Calculated properties

compound; method; formation energy [eV/atom]
cubic CdRbF3; PBEsol; -2.43